DFT results

* BiTe2 (space group C2/m, no. 12): LAK (remark: doubtful: it includes the strain energy of another functional's geometry) E_f -0.07 eV/atom
* nickel niobate (space group C2/m, no. 12): HSE06 magnetization M 0.22 μB per atom